DFT results

compound & space group & theory & cell volume per atom [A^3/atom] \\
\hline
Mg24CdZn7Te32 & P-43m & HSEsol & 32.0 \\